orthorhombic Ge$_{2}$La$_{3}$Pt$_{4}$Si$_{2}$ (Immm) was studied in r2SCAN, where its formation enthalpy equals -1.19 eV atom⁻¹.
CsTlV2Br8 (R-3) was studied in r²SCAN+U+rVV10, where its formation enthalpy equals -1.15 eV atom⁻¹.
Within r2SCAN, orthorhombic NH4LiSO4 (No. 33) is found to have a formation enthalpy of -1.26 eV atom⁻¹.
Within r2SCAN, trigonal F$_{9}$Hg$_{2}$MgTl$_{3}$ (P-3m1) is found to have a formation enthalpy of -2.17 eV atom⁻¹.